Calculated properties

Task: estimate the HSE06 hybrid DFT result for Au<sub>2</sub>ZnSnS<sub>4</sub> (gold zinc tin sulfide) (I-42m, #121) (lattice parameters set to Ag<sub>2</sub>ZnSnS<sub>4</sub> values).
Answer: calculated E<sub>g</sub> 0.39 eV

Task: estimate the HSEsol result for half-Heusler ErPtBi ((001) in-plane biaxial strain of -2%).
Answer: calculated E<sub>g</sub> 0.00 eV

Task: estimate the r2SCAN+rVV10 result for SrCaW2O8 (I-4).
Answer: calculated E<sub>g</sub> 4.74 eV

Task: estimate the DFT-LDA result for Sc<sub>6</sub>GaN<sub>7</sub> (scandium gallium nitride) (R-3, #148).
Answer: calculated E<sub>g</sub> 0.28 eV

Task: estimate the HSE06 hybrid DFT result for InLaPt2Al2 (P-3m1).
Answer: calculated E<sub>g</sub> 0.00 eV

Task: estimate the DFT-LDA result for Au<sub>2</sub>ZnCl<sub>4</sub> (gold zinc chloride) (I-42m, #121).
Answer: calculated E<sub>g</sub> 0.80 eV

Task: estimate the LC-ωPBE result for titanium difluoride (R3m, #160).
Answer: calculated E<sub>g</sub> 7.12 eV

Task: estimate the GW (G0W0 from PBEsol) result for BeCN<sub>2</sub> (I-42d, #122) (at a pressure of 3 GPa).
Answer: calculated E<sub>g</sub> 6.59 eV